Simulation summary

- WCoP (Pnma, #62), +3% shear, axes [100] and [010]: SevenNet-l3i5 (machine-learned potential) strain energy per atom 1.301 meV per atom, shear stress τ 1.148 GPa
- GaBP₂ (P4̄m2, #115): PBEsol polycrystalline shear modulus in the Voigt-Reuss-Hill approximation 83.95 GPa, E_Hill 203.2 GPa, elastic stiffness constant C11 233.7 GPa, elastic stiffness constant C12 34.88 GPa, elastic stiffness constant C13 72.37 GPa